{"formula": "M-phase (P21/c) Hf0.5Zr0.5O2 (100) film with 6 layers of metal ions and vacuum on both sides", "case": "layered Hf/Zr ordering, 2 adsorbed HF per face, 27 Å² surface cell", "xc": "r²SCAN+rVV10", "remark": "not checked against measurements", "surface energy (mean of both faces, relative to the crystal and free HF at 0 K) [J/m²]": -0.75, "energy relative to the bulk monoclinic (P21/c) phase and free HF at 0 K [meV per cation]": -214.7, "energy change from the bare film (per HF taken up, negative if favorable) [eV]": -2.412}
{"formula": "amorphous AlOF", "case": "reaction Al* + 3 F* + 3 HCOOH(g) → Al vacancy + Al(HCOO)3(g) + 3 HF(g) at a top Al atom (originally bonded to 4 F and 2 O), on a reconstructed surface, cell area 1.39 nm²", "xc": "ωB97M-V//r²SCAN+rVV10", "remark": "r2SCAN+rVV10 missed its lab check on which materials etch; one site of one small amorphous model", "overall reaction energy per atom removed [eV]": 5.21}
{"formula": "S substituting for Ir at the Σ5 (310)[001] symmetric tilt grain boundary in CsCl-type IrAl", "case": "substituting on the most open Ir site, one solute atom per 0.85 nm²", "xc": "r2SCAN", "remark": "not checked against measurements; the solute relaxes over 1 Å off that site", "segregation energy from a substitutional site in bulk IrAl (negative if bound) [eV]": -2.12}
{"formula": "CH2CH2CCCHCHC adsorbed on the Ir(211) surface", "xc": "RPBE//rev-vdW-DF2", "remark": "the same calculation in rev-vdW-DF2 missed its lab check", "formation energy (against CH4(g) and H2(g)) [eV]": 8.50}
{"formula": "non-crystalline In–Ga–Zn oxide with [In]:[Ga]:[Zn] = 1:3:2", "case": "Zn atom (bonded to 5 O; 3.43 Å from the defect) at interstitial H (charge -1; as H on metal; nearest metals Ga at 1.6 Å, Zn at 1.8 Å, Ga at 3.0 Å, Ga at 3.3 Å and Zn at 3.4 Å)", "xc": "r2SCAN", "remark": "not checked against measurements; a learned potential made the glass; usually not the lowest form at this charge; without the cell's charged background, about 0.2 eV higher per unit of positive charge; with the core hole its sign may differ", "initial-state Zn 1s binding-energy shift (relative to its element's mean in the defect-free film) [eV]": -0.19, "initial-state Zn 1s binding-energy shift (relative to the same atom without the defect) [eV]": -0.07}
{"formula": "Rh (elemental rhodium)", "sg": "Fm-3m", "case": "Co replacing Rh at the coherent twin interface with (111) twin plane", "xc": "RPBE on r²SCAN geometries", "remark": "not checked against measurements", "segregation energy (on the site nearest the fault plane, negative if bound) [eV]": -0.056, "segregation energy (on the lowest site near the fault, negative if bound) [eV]": -0.039}
{"formula": "amorphous gallium zinc oxide with an atomic Ga:Zn ratio of 1:5", "case": "O atom (neighbours Ga at 1.84 Å (which has 3 O), Zn at 2.00 Å (4 O), Zn at 2.04 Å (4 O), Zn at 2.22 Å (4 O); 2.8 Å from the defect) at an O vacancy (charge +1; the missing O was bonded to 1 Ga and 2 Zn; nearest metals Ga at 1.8 Å, Zn at 1.9 Å, Zn at 2.0 Å, Zn at 3.2 Å and Ga at 3.2 Å)", "xc": "LAK on r²SCAN geometries", "remark": "a learned potential made the glass; this form is never the stable one in HSE06", "net s spin on the atom (in its PAW sphere) [electrons]": 0.006, "net p spin on the atom (in its PAW sphere) [electrons]": 0.064}
{"formula": "ZnInGaO4 (IGZO)", "sg": "R3m", "case": "tungsten incorporated on the zinc sublattice, ordered structure, +4 charge state, defect concentration 1×10²⁰ cm⁻³, electron-phonon scattering neglected", "xc": "PBEsol (partly with r²SCAN force constants) + T-matrix and Boltzmann transport", "remark": "the same calculation in r2SCAN missed its lab check on dopants that give free carriers; the defect's scattering is probably a little low; the real, disordered material conducts heat much less well", "lattice thermal conductivity at 300 K (perpendicular to c) [W/(m K)]": 15.2, "lattice thermal conductivity at 300 K (along c) [W/(m K)]": 12.5}
{"formula": "interstitial O at the coincidence interface of Al3Sc(111) with Si-terminated 3C-SiC(111)", "case": "areal solute density 1/1.16 nm⁻², commensurate 4:13 surface cells, θ = 13.9°, ε(SiC) = 4.1%, 4.1%", "xc": "r2SCAN", "remark": "this method missed its lab check; an idealized interface, with no sites tried inside the SiC; the conductor would break within itself first; includes a transfer of charge that parted faces wouldn't have", "Rice-Wang change in the work of separation per solute atom (negative if embrittling) (solute on the SiC fracture surface) [eV]": 1.06, "change in the work of separation per area (solute on the SiC fracture surface) [J/m²]": 0.15}
{"formula": "gas-phase reaction SiCl(OiPr)3 → SiCl(OiPr)2 + OiPr", "xc": "a collision-limit estimate on ωB97M(2)//PBE0-D3(BJ)", "remark": "not checked against measurements", "log10 of an upper bound on the high-pressure rate constant in s⁻¹ (200 °C)": -37.0, "log10 of an upper bound on the high-pressure rate constant in s⁻¹ (300 °C)": -26.8, "log10 of an upper bound on the high-pressure rate constant in s⁻¹ (400 °C)": -19.7}
{"formula": "*CH3CC → *CH2CC + *H over Mo(111)", "xc": "harmonic transition-state theory on optB88-vdW//rev-vdW-DF2", "remark": "the same calculation in rev-vdW-DF2 missed its lab check on barriers", "log10 of the forward rate constant in s⁻¹ (200 °C)": 8.9, "log10 of the forward rate constant in s⁻¹ (300 °C)": 9.6, "log10 of the forward rate constant in s⁻¹ (400 °C)": 10.0, "log10 of the backward rate constant in s⁻¹ (300 °C, per site at unit coverages)": 5.3}
{"formula": "bare TiN(100)", "case": "reaction Ru(dmbd)(CO)3 → Ru(dmbd)(CO)2* + CO* (Ru(dmbd)(CO)3 = tricarbonyl(2,3-dimethylbutadiene)ruthenium) at a full inhibitor layer of butylphosphonic acid (bound by BuPO3H2 → PC4H10O3* + ½ H2; 5.6 per nm²), less one molecule per cell,, 1.78 nm² cell, gas at 10 Pa", "xc": "transition-state theory on rev-vdW-DF2//r²SCAN+rVV10", "remark": "not checked against measurements; from a constrained structure, not a true saddle; with estimated vibrations", "log10 of the reaction probability per collision (250 °C)": -49.7}
{"formula": "InP (indium monophosphide)", "case": "sulfur–carbon defect pair (S(P)–C(P)), charge 0, Cs symmetry, local vibrational mode: the highest of 3, mainly a stretch of In-C", "xc": "PBEsol at r²SCAN's lattice", "harmonic wavenumber (64-site cell, one k-point) [cm-1]": 537}
{"formula": "ordered In0.125Al0.875N", "sg": "Cm", "case": "interstitial cobalt atom, ordered alloy", "xc": "r2SCAN", "remark": "a lower state may be missing", "unpaired electrons (charge +3)": 0.0, "unpaired electrons (charge +2)": 1, "unpaired electrons (charge +1)": 2, "unpaired electrons (charge 0)": 1, "unpaired electrons (charge -1)": 0.0, "local moment on the Co atom (charge +2, in its PAW sphere) [μB]": 0.89}
{"formula": "an isolated pair of neutral As and Kr atoms", "case": "lowest electronic state found, classical scattering by the repulsive part of the potential, As striking Kr at rest, by laboratory energy", "xc": "scalar-relativistic r²SCAN", "remark": "not checked against measurements", "nuclear stopping cross section (at 189 eV) [eV Å²]": 420, "nuclear stopping cross section (at 568 eV) [eV Å²]": 753, "nuclear stopping cross section (at 1894 eV) [eV Å²]": 1350, "nuclear stopping cross section (at 5682 eV) [eV Å²]": 2120}
{"formula": "gaseous Ge(OEt)", "case": "name: ethoxogermanium", "xc": "CCSD(T)//ωB97X-D3(BJ)", "remark": "not checked against measurements", "vertical ionization energy [eV]": 6.81, "adiabatic ionization energy [eV]": 6.37, "vertical electron affinity [eV]": 0.52, "adiabatic electron affinity [eV]": 0.68, "anion vertical detachment energy [eV]": 0.82}
{"formula": "ZnO (zinc monoxide)", "case": "arsenic incorporated on the oxygen sublattice, charge-state-specific ground-state geometry", "xc": "HSE06", "remark": "not checked against measurements", "transition level above valence band (+1/0) [eV]": 1.37, "pressure coefficient of the transition level's height above the valence band (+1/0) [meV/GPa]": -8, "pressure coefficient of the transition level's depth below the conduction band (+1/0) [meV/GPa]": 24}
{"formula": "amorphous WO3 with 4.1 OH per nm² (a model of tungsten's native oxide)", "case": "dichlorobis(cyclopentadienyl)hafnium adsorbed, 1.46 nm² cell, gas at 10 Pa", "xc": "transition-state theory on HSE06-D3(BJ)//r²SCAN+rVV10", "remark": "not checked against measurements; one patch of a glass that a learned potential made", "log10 of the equilibrium fractional coverage by the intact molecule, ignoring reactions (250 °C)": -2.8}
{"formula": "reaction Ru(EtCp)(dmpd)* → Ru(CH3C(CH)CHC(CH2)CH3)(EtCp)* + H* on Ru(0001) precovered with 5.0 H per nm²", "case": "1.59 nm² cell, dmpd: 2,4-dimethylpentadienyl", "xc": "rev-vdW-DF2", "remark": "the search may have missed a lower arrangement of the layer", "C-H distance in the transition state (breaking bond) [Å]": 1.42, "magnitude of the transition state's imaginary frequency (rigid slab) [cm-1]": 472, "net Bader charge on the adsorbate in the transition state [e]": -0.21, "zero-point correction to the forward barrier [eV]": -0.24}
{"formula": "bare Si(001)-2×1 surface", "case": "reaction PH2C(CH3)3(g) → PHC(CH3)3* + H* (dissociative adsorption) at the two atoms of one dimer (bare Si and bare Si), surface cell area 2.36 nm²", "xc": "r²SCAN+rVV10", "remark": "not checked against measurements", "adsorption energy before reaction (negative if bound) [eV]": -1.81, "reaction energy (from the separated reactants to the product) [eV]": -2.51}
{"formula": "Ni2Al3", "sg": "P-3m1", "case": "Al on Ni's site", "xc": "RPBE + defect scattering theory", "remark": "not checked against measurements", "residual resistivity in the dilute limit (averaged over directions) [μΩ cm per at.%]": 6.55}
{"formula": "gas-phase ligand exchange between Ir(CH2CHCH2)(CO)3 and Al(CH3)3 to form Ir(CH3)(CO)3 and Al(CH2CHCH2)(CH3)2", "xc": "PW6B95-D3(BJ)//ωB97X-D3(BJ)", "remark": "not checked against measurements; part of the path wasn't followed, so the barrier may be higher; a lower saddle may exist", "activation enthalpy at 298 K (from separated reactants, singlet path) [kJ/mol]": 58.2}
{"formula": "4H-carborundum", "sg": "P6_3mc", "case": "cadmium incorporated on the silicon sublattice, at a hexagonal (h) Si lattice site, total spin moment 1 μB in the -1 charge state and 0 μB in the -2 charge state", "xc": "HSE06", "mass-weighted displacement ΔQ between the charge states (-1/-2) [amu^½ Å]": 0.76, "largest displacement of an atom between the charge states (-1/-2) [Å]": 0.05}
{"formula": "antipolar orthorhombic (Pbca) Hf0.5Zr0.5O2 doped with 6.25 cat.% Mn, charge-compensated by oxygen vacancies on 3.12% of the O sites", "case": "zero stress, one Hf15Zr15Mn2O62 special quasirandom structure (SQS)", "xc": "PBEsol", "remark": "not checked against measurements", "shortest edge of the pseudocubic cell [Å]": 4.998, "middle edge of the pseudocubic cell [Å]": 5.081, "longest edge of the pseudocubic cell [Å]": 5.227}